crystal; case; method; remark; result
interstitial O near the interface of GeO2 on Ge(001); 5.2 Å into the amorphous GeO2 from interface 1, bonded to 1 Ge + 1 O at charge 0, bonded to 2 Ge at charge -2; hybrid DFT (HSE06); "one site in one model; the defect moves or rebonds away from this site; its depth differs with its charge"; "net spin polarization N↑ − N↓ in charge state -2 0.00 μ_B; minimum bond length at the O atom (O–Ge bond), charge state -2 1.732 angstrom; IAO charge on the oxygen atom (q = -2) -0.86 e"
one P atom on free-standing monolayer 1H-WSe₂ with two Se vacancies, one in each face and as close as they can be; at the transition state for passing through; rev-vdW-DF2 on r2SCAN+rVV10 geometries; bonds of the sheet break open; net spin magnetic moment μ_s 1 μ_B